formula, symmetry, functional, result
Ag3ScSb2S6, R3, hybrid DFT (HSE06), calculated least direct gap 2.37 eV
Ca3Ta4O13, R3m, hybrid DFT (HSE06), calculated least direct gap 4.71 eV; density 6.15 g/cm³; energy above competing phases 120 meV/atom
BeGaB3O7, Pnna, hybrid DFT (HSE06), calculated least direct gap 6.50 eV; calculated band gap with spin-orbit coupling 6.38 eV; density 4.09 g/cm³; energy above competing phases 22 meV/atom
Mg3HfBe2B26, P-1, hybrid DFT (HSE06), calculated least direct gap 1.44 eV; calculated band gap with spin-orbit coupling 1.18 eV